First-principles data

compound & case & method & R(Zn-As) in the transition-state geometry, new bond [Å] & R(C-In) in the transition-state geometry, new bond [Å] & transition-state interatomic distance of the Zn–C bond broken in the reaction [Å] & lower bound on the imaginary frequency of the transition state [cm^-1] \\
\hline
clean InAs(001)-β2(2×4) & reaction Zn(CH3)2(g) → ZnCH3* + CH3* (dissociative adsorption; ZnCH3 goes to the As atom and CH3 to the In atom) at a threefold atom at the trench's edge and the dimer atom that it bears (bare In and bare As), 2.96 nm² cell & r2SCAN+rVV10 & 2.51 & 2.38 & 2.22 & 47 \\